[r²SCAN] B2NP in Pmn21: longitudinal speed of sound in a polycrystal = 12.65 km/s, transverse speed of sound in a polycrystal = 8.141 km/s, elastic Debye temperature = 1296 K